Simulation summary

A Pt_{Al} center in 2H-aluminum nitride (defect charge -3, Pt in a relaxed off-site position, scattering by free carriers excluded, 1e20 defects per cm³, mean over crystal directions) was studied in HSE06 (partly with r2SCAN force constants) + T-matrix and Boltzmann transport (remark: the same calculation in r2SCAN missed its lab check on dopants that give free carriers), where its κ_L (300 K, defect mass perturbation only) equals 119 W m-1 K-1.

A Mn_{Al} center in α-alumina (defect conc. 1E20/cm3, q = +1, 3 unpaired e⁻, directional avg., excl. free-carrier scattering) was studied in HSE06 (partly with r2SCAN force constants) + T-matrix and Boltzmann transport (remark: the same calculation in r2SCAN missed its lab check on dopants that give free carriers; the defect's scattering is probably a little low; leaves out scattering by the defect's spin or reorientation), where its phonon thermal conductivity at 300 K with mean free paths limited to 20 nm by boundary scattering equals 12.0 W m-1 K-1, its phonon thermal conductivity at 300 K with mean free paths limited to 100 nm by boundary scattering equals 19.8 W m-1 K-1 and its phonon thermal conductivity at 300 K with mean free paths limited to 1000 nm by boundary scattering equals 29.1 W m-1 K-1.

A Sn_{C} center in 4H-silicon carbide (4H, hexagonal C site, charge state +1, 1 unpaired electron, defect concentration 1×10²⁰ cm⁻³, free-carrier scattering neglected) was studied in HSE06 (partly with r2SCAN force constants) + T-matrix and Boltzmann transport (remark: the same calculation in r2SCAN missed its lab check on dopants that give free carriers; the defect's scattering is probably a little low; leaves out scattering by the defect's spin or reorientation; rough, as its electronic state depends on the k-points), where its lattice thermal conductivity perpendicular to the c axis at 300 K equals 121 W m-1 K-1 and its phonon thermal conductivity parallel to the c-axis at T = 300 K equals 118 W m-1 K-1.

Mn on C's site in C in Fd-3m (charge -1, no free-carrier scattering, 1e20 defects/cm³) was studied in r2SCAN + T-matrix and Boltzmann transport (remark: this method missed its lab check on dopants that give free carriers), where its κ_L (300 K, defect mass perturbation only) equals 680 W m-1 K-1 and its lattice thermal conductivity at 300 K with defect scattering from force-constant changes only equals 988 W m-1 K-1.

Within HSE06 (partly with r2SCAN force constants) + T-matrix and Boltzmann transport, a W_{Zn} center in rhombohedral ZnInGaO4 (indium gallium zinc oxide) in R3m, no. 160 (ordered approximant, net defect charge +4 e, 1×10²⁶ defects/m³, e-ph scattering omitted) (remark: the same calculation in r2SCAN missed its lab check on dopants that give free carriers; the defect's scattering is probably a little low; the real, disordered material conducts heat much less well) is found to have a lattice thermal conductivity perpendicular to the c axis at 300 K of 16.6 W m-1 K-1 and a phonon thermal conductivity parallel to the c-axis at T = 300 K of 13.1 W m-1 K-1.

A F_{O} center in beta-gallium oxide in C2/m, no. 12 (threefold-coordinated O site with two octahedral Ga neighbors, charge state +1, free-carrier scattering neglected, defect concentration 1×10²⁰ cm⁻³, directionally averaged) was studied in HSE06 (partly with r2SCAN force constants) + T-matrix and Boltzmann transport (remark: the same calculation in r2SCAN missed its lab check on dopants that give free carriers), where its κ_L (300 K, defect mass perturbation only) equals 16.2 W m-1 K-1.

Within PBEsol (partly with r2SCAN force constants) + T-matrix and Boltzmann transport, B on the Zn site in B4 zinc monoxide (+1 charge state, 1 × 10²⁰ defects per cm³, excluding scattering by free carriers, isotropic average) (remark: the same calculation in r2SCAN missed its lab check on dopants that give free carriers) is found to have a κ_L (300 K, defect mass perturbation only) of 41.3 W m-1 K-1.

Within HSE06 (partly with r2SCAN force constants) + T-matrix and Boltzmann transport, vanadium incorporated on the silicon sublattice in zinc blende GeSi in F-43m, no. 216 (modeled as ordered, net defect charge -1 e, 2S = 2, defects at 1 × 10²⁶ m⁻³, scattering by free carriers omitted) (remark: the same calculation in r2SCAN missed its lab check on dopants that give free carriers; leaves out scattering by the defect's spin or reorientation; from a small supercell, whose images affect the defect strongly; the real, disordered material conducts heat much less well) is found to have a κ_L (300 K, defect mass perturbation only) of 118 W m-1 K-1 and a lattice thermal conductivity at 300 K with defect scattering from force-constant changes only of 53.1 W m-1 K-1.